Computed values

| Crystal | Symmetry | System | Theory | Remark | Result |
|---|---|---|---|---|---|
| protonolysis reaction Al(NH₂)₂Cl(g) + NH₃(g) → Al(NH₂)₃(g) + HCl(g) | - | - | collision-limit rate theory on PBE0-D3(BJ)//ωB97X-D3(BJ) | the same calculation in ωB97M-V missed its lab check on rates; no saddle was found, and the real rate may be far lower | upper-bound log₁₀[k∞(100 °C)/(cm³ molec⁻¹ s⁻¹)] -21.1; upper-bound log₁₀[k∞(200 °C)/(cm³ molec⁻¹ s⁻¹)] -18.6; upper-bound log₁₀[k∞(300 °C)/(cm³ molec⁻¹ s⁻¹)] -16.9; upper-bound log₁₀[k∞(400 °C)/(cm³ molec⁻¹ s⁻¹)] -15.8 |
| wurtzite GaN | P63mc | As on N's site next to P on N's site, in its lowest form at each charge | DD-r2SCAN | not checked against measurements | trap level Et − Ev (2+/+) 1.12 eV; pressure derivative of the (+2/+1) level position above the valence-band maximum 6 meV/GPa; linear pressure coefficient of E_CBM − ε(+2/+1) 31 meV/GPa |
| Ga at the Σ5 (001) twist boundary in body-centred cubic Mo | - | areal solute density 1/0.99 nm⁻² | PBEsol | the same calculation in r2SCAN missed its lab check | E_seg,min (from a bulk Mo substitutional site, negative if bound) -0.51 eV |
| bixbyite Y₂O₃ | - | Si(Y)-V(O) associate, charge -1, C1 symmetry, local vibrational mode: the 2nd highest of 2 | HSE06 at r2SCAN's lattice | its lab check passed, but had no case like this | wave number within the harmonic approximation 706 cm-1 |
| reaction Pt(CH2CHCH2)2* → Pt(CH2CHCH2)(CH2CHCH)* + H* on Si-terminated PtSi(011) (axes b < a < c) precovered with 3.8 CH2CHCH2 per nm² | - | 1.58 nm² surface supercell | harmonic transition-state theory on r2SCAN+rVV10//rev-vdW-DF2 | the same calculation in rev-vdW-DF2 missed its lab check on clean surfaces' barriers; the layer rearranges into a higher form than its reference, and a lower one may exist; any barrier to entering the layer is left out; may be too fast, as any rise to the separated fragments isn't counted | log10 of the reactive sticking probability at 300 °C, assuming no blocking by the layer 0.0 |
| CH3CH(CH2)CH3 adsorbed on Al-terminated Ni2Al3(10-11) | - | - | rev-vdW-DF2 | - | shortest adsorbate-to-substrate C–Al bond distance 2.03 Å; intra-adsorbate C–C bond length 1.53 Å |
| amorphous In-Ga-Zn oxide (In:Ga:Zn = 5:1:3) | - | Zn atom (bonded to 4 O; 3.31 Å from the defect) at an O vacancy holding one H (charge -1; as H on metal; the missing O was bonded to 4 In; nearest metals In at 1.7 Å, In at 1.8 Å, In at 2.2 Å, In at 2.4 Å and Zn at 3.2 Å) | r²SCAN | such values missed their lab check; a learned potential made the glass; it may ionize in a larger cell; metals trap two of the electrons, and in HSE06 such forms are almost never as stable as charge +1 | electric quadrupole interaction constant C_Q(⁶⁷Zn) 14.4 MHz; electric-field-gradient (EFG) asymmetry η 0.89 |
| PtAl₂ | #225 | fluorite, under uniaxial compressive stress in the [100] direction | r²SCAN | past the first instability in r2SCAN | transverse strain ε_[010] under an applied compressive strain of 12% 4.6 %; transverse strain ε_[010] under an applied compressive strain of 14% 5.3 %; transverse strain ε_[010] under an applied compressive strain of 16% 6.1 %; transverse strain ε_[010] under an applied compressive strain of 18% 7.0 %; transverse strain ε_[010] under an applied compressive strain of 20% 8.0 %; transverse strain ε_[010] under an applied compressive strain of 22% 8.8 % |
| Ge-Si bond oxidation by H₂O₂ + NH₃ in water (SiGe, cluster model GeH(SiH₃)(OH)-SiH₃) | - | stepwise oxidation mechanism, with 3 additional explicit waters, etchant as a preformed complex at 1 M | ωB97M-V/SMD//B3LYP-D4 | this method missed its lab check | electronic energy ΔE of the prereaction complex referenced to the free reactants -38.0 kJ/mol; relative electronic energy of TS1 (Si–O formation and H transfer, separated reactants set to zero) -11.7 kJ/mol; E(Int) − E(separated reactants), bond intact -29.7 kJ/mol; electronic energy of the second transition state relative to the separated reactants (Ge-O forms, Ge-Si breaks, O-O breaks and 2 H transfers) 1.2 kJ/mol; product complex (PC) electronic energy relative to infinitely separated reactants -490.6 kJ/mol |
| OH-terminated α-cristobalite SiO₂(101) with 4.9 single Si-OH groups per nm² | - | band of the O-H stretch of OH bonded to Si (one mode per cell) at the reacting site before the step O-Ru(C5H5)* + HCOOH → O-Ru(O2CH)* + CpH (earlier: RuCp2 binds at O-H and loses Cp as CpH), 1.6 nm² supercell | rev-vdW-DF2 | not checked against measurements | surface-normal component of the infrared intensity per cell 2.8 km/mol |
| gas-phase dissociative ionization e⁻ + Y(OH)(OiPr)2 → Y(OiPr)2 + OH⁺ + 2 e⁻ | - | - | B2GP-PLYP-D3(BJ)//ωB97X-D3(BJ) | not checked against measurements | thermodynamic threshold (T = 0 K) 18.14 eV |
| Ir(CH₂CHCH₂)* → Ir* + CH₂CHCH₂* step on an IrSi(011) surface (b < a < c) terminated by Si and precovered with 15.3 Si atoms per nm² | - | 1.57 nm² surface supercell | r2SCAN+rVV10//rev-vdW-DF2 | the same calculation in rev-vdW-DF2 missed its lab check on clean surfaces' barriers; the surface itself rearranges; an adsorbed state may be short-lived; the layer is metastable; no saddle was found on the path | proposed-path barrier height above the adsorbed initial state 0.72 eV; energy of the highest point on the proposed reaction path with respect to the isolated adsorbed products 0.37 eV |
| (1̄11)-oriented monoclinic HfO₂ after surface hydroxylation (2.3 × 10¹⁴ terminal and 2.3 × 10¹⁴ bridging OH groups/cm²) | - | surface O atom (bonded to Hf, and to Hf of the adsorbate; accepting an H bond from O; level with the adsorbate-free surface's top heavy atom) beside the adsorbed product of the step O-Hf(NEtMe)3* + O → O-Hf(NEtMe)2(NMeCHMe)* + OH (earlier: Hf(NEtMe)4 binds at O-H and loses NEtMe as HNEtMe), coverage = 0.76/nm2 | r2SCAN ΔSCF on r2SCAN+rVV10 geometries | its lab check passed, but had no case like this; the product may have lower forms | O 1s binding energy (referenced to the vacuum level of the adsorbate-free surface, calibrated to one measured line) 534.97 eV; XPS chemical shift of O 1s from the substrate component -0.23 eV; O 1s core-level shift excluding final-state screening, relative to the same line of the substrate -0.19 eV; final-state contribution to the O 1s core-level shift relative to the substrate peak -0.04 eV |
| tetrakis(dimethylamino)hafnium (TDMAH) on clean gold (111) | - | coverage 0.86 × 10¹⁴ cm⁻², molecular state | rev-vdW-DF2 | the real surface's reconstruction is left out | shortest Hf(adsorbate)-Au(surface) bond length 3.21 Å |
| non-crystalline In–Ga–Zn oxide with [In]:[Ga]:[Zn] = 1:4:1 | - | Zn atom (bonded to 4 O at 1.92 to 2.05 Å), quenched, defect-free, sample ID 6 | r2SCAN with semicore states | such values missed their lab check; a learned potential made the glass | electric quadrupole interaction constant C_Q(⁶⁷Zn) 23.9 MHz |
| V_O near the HfO₂/GaAs(001) interface (Ga-terminated GaAs) | - | 5.7 Å into the amorphous HfO2 from interface 2, the lower cation-terminated (001) face of GaAs against HfO2, at a site bonded to 3 Hf, Fermi level at the VBM of GaAs, against O2 molecules | HSE06 | one site in one model; not converged with the cell's size; not checked against measurements | defect formation energy in charge state +1 3.74 eV |
| aqueous Si-Si bond oxidation reaction SiF₃-SiH₂OH + H₂O₂ (cluster model of silicon) | - | with 3 extra water molecules treated explicitly, 1 mol L⁻¹ etchant, oxidation via a multistep mechanism | ωB97M-V/C-PCM//B3LYP-D4 | this method missed its lab check; in ωB97M-V/SMD it lies below a neighboring minimum, so is no barrier from that side | Gibbs free energy of the second transition state (H transfer) relative to the separated reactants at 25 °C 23.7 kJ/mol |
| amorphous InGaZnO4 (cooled at 3 K/ps) | - | Ga atom (bonded to 6 O; 3.31 Å from the defect) at interstitial H (charge -1; as a hydroxyl; nearest metals Ga at 2.4 Å, Zn at 2.4 Å, In at 2.5 Å, In at 2.8 Å and Ga at 3.3 Å) | r²SCAN | not checked against measurements; a learned potential made the glass; it may ionize in a larger cell; metals trap two of the electrons, and in HSE06 such forms are almost never as stable as charge +1; includes a lasting rearrangement of the glass; without the cell's charged background, about 0.2 eV higher per unit of positive charge; with the core hole its sign may differ | ΔEB(Ga 1s, initial state) with respect to the pristine-film Ga average -0.19 eV; initial-state contribution to the Ga 1s binding energy shift, referenced to the same atom with no defect present -0.24 eV |
| F_O defect in amorphous Ga₂O₃ | - | EF at the conduction band edge, referenced to half the total energies of F₂ and O₂ | r²SCAN | a learned potential made the glass; not checked against measurements | standard deviation of the formation energy over sites, charge state +1 0.33 eV |
| unpassivated Ta(110) surface | - | reaction GaMe3 → GaMe2* + Me* (dissociative adsorption), surface cell area 1.23 nm² | r2SCAN+rVV10 | - | zero-point correction to Ea from the adsorbed state -0.02 eV; zero-point vibrational energy (ZPVE) correction to the TS energy, relative to the separated reactants -0.04 eV; ZPE(adsorbed state before reaction) − ZPE(separated reactants) -0.02 eV; ΔE_ZPE of the product state, referenced to the separated reactants -0.03 eV |
| GaP | #216 | Si_Ga at the P core of the 30° Shockley partial dislocation, Burgers vector 1/6⟨112⟩, line along ⟨110⟩, glide plane (111), core structure: glide set, with its core atoms paired along the line, one defect per 15.4 Å of line | HSE06 on r2SCAN geometries | not checked against measurements; includes the potential of a charged line, which depends on the cell | charge transition level ε(+1/-1) at the dislocation core, relative to the bulk VBM 1.03 eV |
| reaction Ir(cod)(Cp)* → Ir(cyclo[CCH2CH2CHCHCH2CH2CH])(Cp)* + H* on Ir(211) precovered with 7.7 O per nm² | - | 1.82 nm² cell, cod: 1,5-cyclooctadiene | RPBE//rev-vdW-DF2 | the barrier may be too high, as the path starts above the reactants' lowest state; the barrier may be too low, as DFT didn't follow the whole path; any barrier to entering the layer is left out; DFT didn't follow the whole path | apparent activation barrier, referenced to the gas-phase reactant 1.91 eV |
| ZnTe | #216 | N(Te), lowest-energy configuration for each charge state | r²SCAN | not checked against measurements | one third of the trace of the isotropic elastic dipole tensor, Tr(P)/3, in the -1 charge state with the Fermi energy at the valence-band edge (positive if the defect expands the lattice) -15.1 eV |
| gaseous LaH(OiPr)2 | - | name: hydridodiisopropoxolanthanum | ωB97M-V//ωB97X-D3(BJ) | - | ΔE_relax (cation, neutral geometry → rearranged cation geometry) -1.70 eV; energy of the relaxed anion relative to the anion at the neutral geometry -0.04 eV |
| B on Si's site near the interface of SiO2 on Si(001) (model 2) | - | 2.8 Å from interface 1 on the Si side | TASK | one site in one model; shallow levels aren't counted; includes a wider rearrangement of the stack | most stable charge state over the full Si bandgap -1 e |
| zinc-blende GaAs | F-43m | vacancy of As next to interstitial H, charge +2, C3v symmetry, local vibrational mode: the 2nd highest of 2, a bend or wag of H across its bond to Ga, 2-fold degenerate | RPBE at r2SCAN's lattice | - | ω_harm (64-site cell, 1 k-point) 456 cm-1 |
| fully passivated Si(100)-2×1 with one OH on each dimer atom along one side of the row and one H on each along the other | - | band of the Si-O stretch of O bonded to Mo and Si (mixed with the antisymmetric Mo-O stretch of O bonded to Mo and Si; the lower in wavenumber of 2 such; one mode per cell) at the reacting site after the step O-H* + O-MoO2Cl* → (O)2MoO2* + HCl (earlier: MoO2Cl2 binds at O-H and loses Cl as HCl), 1.2 nm² supercell | r2SCAN+rVV10 | the product may have lower forms | mean bond distance of the stretching bonds 1.685 Å; bond-parallel Cartesian force constant k∥ between the two bonded atoms 18.0 eV/Å²; weight of the assigned motion in the band 72 % |
| the reaction MoO2Br2* → MoO2Br* + Br* on Si-terminated tetragonal MoSi2(112) precovered with 4.0 N(CH3)2 per nm² | - | 1.24 nm² cell | RPBE//rev-vdW-DF2 | the saddle has no imaginary mode on a rigid slab; the surface itself rearranges; any barrier to entering the layer is left out | apparent activation barrier, referenced to the gas-phase reactant 0.47 eV |
| Si₂₇C₁₈O₄₅H₅₄ model of porous organosilicate glass (SiCOH) with two methyls for every three silicon atoms | - | reaction Si-CH3 + H2S → Si-SH + CH4 of one molecule with one Si-CH3 bond, at one 1.84 Å bond picked for a low product, with the attacked Si bonded to 3 O and 1 C, and the leaving C to 3 H and 1 Si at angles of 109°, 111° and 113° to the bond, in the product | r2SCAN+rVV10 | the glass is a bond-switching model | partial charge of the attacked silicon from Bader analysis 3.13 e; atoms-in-molecules (AIM) net charge of the molecule's sulfur -0.71 e |
| AlP | F-43m | interstitial Zn at the P core of the 30° Shockley partial, Burgers vector 1/6⟨112⟩, line along ⟨110⟩, glide plane (111), core structure: glide set, with its core atoms paired along the line, one defect per 15.5 Å of line | HSE06 on r2SCAN geometries | the same calculation in r2SCAN missed its lab check in Si | defect–dislocation interaction energy, attraction counted as positive, Fermi energy 1.08 eV above the valence band edge 1.76 eV; defect–dislocation interaction energy, attraction counted as positive, Fermi energy 1.72 eV above the valence band edge 3.04 eV |
| C_O-H complex near the a-Al₂O₃/a-In₃GaZn₂O₈ interface | - | in the amorphous In₃GaZn₂O₈, 5.3 Å away from interface 1 | HSE06 | one site in one model; one charge is only metastable; the glass itself may hold the carrier; the passivant doesn't stay bonded at the defect; includes a wider rearrangement of the stack; an unsure charge correction; its depth differs with its charge; this method missed its lab check | ε(+7/+5) − E_VBM, a-In₃GaZn₂O₈ 2.33 eV |
| the gas-phase protolysis Co(Me-amd)2 + N2H4 → Co(Me-amd)(NH2NH) + HMe-amd | - | HMe-amd: N,N'-dimethylacetamidine, Me-amd: N,N'-dimethylacetamidinate | ωB97X-D3(BJ) | a ground state's spin is unsure | entropy change of the reaction at 298 K and 1 bar 36.1 J/(mol K); zero-point energy difference (products minus reactants) 0.3 kJ/mol |